crystal & system & method & remark & result \\
\hline
GaN capped with SiO2 on its polar surfaces & Ga atom (bonded to 2 O at 1.83 to 2.06 Å and 2 N at 1.90 Å; 2.0 Å from the defect's centre; 0.8 Å into the GaN from the interface at the Ga face (0001) of GaN) at an N vacancy (charge +3; 1.3 Å into the GaN from the interface at the Ga face (0001) of GaN) in a stack & PBEsol ΔSCF on HSE06 geometries & atoms' shifts narrowly missed their lab check; one small model of the interface; includes a wider rearrangement of the stack; atoms move off their sites; not converged with the cell's size & core-level Ga 2p binding-energy shift (relative to the mean line inside the GaN without the defect) 1.78 eV; initial-state part of the Ga 2p shift (relative to the mean line inside the GaN without the defect) 1.47 eV \\
Ga2O3 in the amorphous state & Ga atom (with a share of the trapped electrons; neighbours O at 1.86, 1.94, 1.98 and 2.26 Å; nearest metal Ga at 2.53 Å; 1.81 Å from the defect) at an O vacancy with one H 3.0 Å away (charge -1; as H on metal; the missing O was bonded to 3 Ga; the metals nearest to the vacant site are Ga at 1.5 Å, Ga at 1.8 Å, Ga at 2.3 Å, Ga at 3.2 Å and Ga at 3.5 Å) & r²SCAN ΔSCF & not checked against measurements; a learned potential made the glass; metals trap two of the electrons; without the cell's charged background, about 0.2 eV higher per unit of positive charge & core-level Ga 2p binding-energy shift (relative to its element's mean in the defect-free film) -0.29 eV \\
amorphous In-Ga oxide (In:Ga = 1:1) & Ga atom (neighbours O at 1.86, 1.87 and 1.90 Å; H at 1.61 Å; nearest metal Ga at 3.18 Å; 1.61 Å from the defect) at an O vacancy holding one H (charge +1; as H on metal; the missing O was bonded to 3 In and 1 Ga; nearest metals Ga at 1.9 Å, In at 2.3 Å, In at 2.6 Å, In at 2.7 Å and Ga at 3.6 Å) & HSE06 ΔSCF on r²SCAN geometries & not checked against measurements; a learned potential made the glass; without the cell's charged background, about 0.2 eV higher per unit of positive charge & core-level Ga 2p binding-energy shift (relative to its element's mean in the defect-free film) 0.84 eV \\
amorphous Al2O3 on an amorphous InGaZn4O7 substrate & Ga atom (bonded to 3 O at 1.87 to 1.91 Å and 1 N at 1.90 Å; bonded to the added N; 2.6 Å into the amorphous InGaZn4O7 from the interface) at an O vacancy with added N (charge -1; 0.9 Å into the amorphous InGaZn4O7 from the interface) in a stack & r²SCAN ΔSCF on HSE06 geometries & atoms' shifts narrowly missed their lab check; one small model of the interface & core-level Ga 2p binding-energy shift (relative to the mean line inside the amorphous InGaZn4O7 without the defect) -0.56 eV \\